{"compound": "SiCl2 on a clean silicon (100) surface, p(2×2) reconstruction with asymmetric (buckled) dimers", "system": "coverage 0.85 per nm², reacted: split into SiCl (on Si) and Cl (on Si), 1 Si-Cl bond opened", "method": "RPBE-D3//r²SCAN+rVV10", "remark": "the same calculation in r2SCAN+rVV10 missed its lab check; other products may be lower", "reactive adsorption energy from the gas (negative if exothermic) [eV]": -2.55}
{"compound": "AlMe3 adsorbed on amorphous SiO2 with 4.1 OH per nm²", "system": "coverage 0.69 per nm², reacted: split into AlC2H6 (on O) and CH3 (on Si), 1 Al-C bond opened", "method": "RPBE-D3//r²SCAN+rVV10", "remark": "the same calculation in r2SCAN+rVV10 missed its lab check; one small patch, and a learned potential made the glass; counts from the monomer, though the vapour can be largely dimers; the surface is metastable, as it has a lower form; other products may be lower", "reactive adsorption energy from the gas (negative if exothermic) [eV]": -2.10}